1. AlZr₃ (Pm3̄n, No. 223): PBEsol electronic DOS in a window of about ±0.2 eV centered on the Fermi energy 1.134 states/eV per atom, G_VRH 49.72 GPa, Hill-averaged Young's modulus 128.9 GPa, elastic constant C11 189.6 GPa, elastic constant C12 63.66 GPa, elastic constant C44 42.43 GPa [lab value: AlZr3 (L1_2, Pm-3m): Young's modulus 135 GPa]